Computed values

Formula & Symmetry & Theory & Volume [Å³ per atom] \\
\hline
Ti-Rh-Al compound Ti6RhAl2 & P-62m, hexagonal & r2SCAN & 16.7 \\
Ti-Zn-Al compound Ti6ZnAl & P4/mmm, tetragonal & r2SCAN & 16.4 \\